Task: estimate the WC result for CdNi2Ga [P4/mmm] (on the lattice of MgNi2Ga).
Answer: density of states N(E) averaged over approximately EF ± 0.2 eV 0.529 states/eV per atom and mean Fermi speed 5.526 10⁵ m/s